First-principles data

* Ta(HBr)(NH)Br4_ad on N-term. ε-TaN(10-11): rev-vdW-DF2 (remark: some starts fell apart, so it may be short-lived) r(N–H) within the adsorbate 1.05 angstrom